DFT results

Compound; Symmetry; System; Functional; Remark; Result
rhombohedral Pt6TeSe5; R32, no. 155; -; DFT (PBEsol); -; calculated E_gap 0.00 eV
tetragonal MnNiCu2(100) surface; I4/mmm, no. 139; 3.5 Å thick; hybrid DFT (HSE06); -; calculated E_gap 0.00 eV
orthorhombic BaSc2Te4; Cmcm, no. 63; -; DFT (r2SCAN); -; "unit cell dimension a 4.357 Å; b-axis length 14.11 Å; unit cell dimension c 14.79 Å"
BaCaZn2Ga2; P-3m1; -; hybrid DFT (HSE06); -; DOS within ~0.4 eV of EF 0.396 states/eV per atom
tetragonal IrNiSn4(101) surface; P4/mmm, no. 123; 10.9 Å thick; r2SCAN+rVV10; doubtful; work function Φ 4.43 eV
Ra2CdBi2; Ibam; neutral Bi vacancy, 30-atom cell; DFT (PBEsol); doubtful: it relaxed to a cell whose proportions differ from the given one's by over 8%; "calculated largest spacing between adjacent energy levels near the Fermi level 0.377 eV; calculated energy gap between occupied and unoccupied states 0.000 eV"
Y8FeGa2; C2/m; (110) surface, 14.3 Å film; SG4; doubtful: it includes the strain energy of another functional's geometry; E_surf 1.10 J/m^2
CsCaSbCl6; P312; (11-20) surface, 10.5 Å film; BLYP; -; EA 3.37 eV
rhombohedral SnGe3(11-20) surface; R-3, no. 148; 5.2 Å thick; DFT-LDA; -; DOS within ~0.2 eV of EF 0.386 states/eV per atom
Fe4Pt3Pd2; C2/m; (001) surface, 7.7 Å film; TM; -; "DOS within ~0.2 eV of EF 0.714 states/eV per atom; spin polarization near EF -59.00 %; largest local magnetic moment (spin contribution) 3.251 μB"
rhombohedral Cd5Se3Te2(010) surface; R3m, no. 160; 6.6 Å thick; DFT (PBEsol); -; EA 4.02 eV
trigonal LaAu2AgAl2(10-10) surface; P-3m1, no. 164; 11.5 Å thick; r2SCAN+SOC; doubtful: it includes the strain energy of another functional's geometry; E_surf 1.38 J/m^2